Task: estimate the r²SCAN result for triclinic MgAl2(PO4)2(OH)2·8H2O (P-1).
Answer: NN H–O separation 0.97 Å, NN P–O separation 1.54 Å, NN Al–O separation 1.86 Å and NN Mg–O separation 2.05 Å

Q: What does r2SCAN+U give for monoclinic Ti4CeLaNa2O12 (C2)?
A: The NN Ti–O separation is 1.94 Å, the NN Ce–O separation is 2.39 Å, the NN La–O separation is 2.42 Å and the NN Na–O separation is 2.42 Å.